Compound; Case; Functional; Surface energy relative to the bulk and H2 molecules [J/m²]
zinc blende SiGe(110) slab; H-capped slab of thickness 6.0 Å; SevenNet-l3i5 (machine-learned potential); 0.279
R8 Ge(11-20) slab; H-capped slab of thickness 16.0 Å; PET-OMAD-S (machine-learned potential); 0.456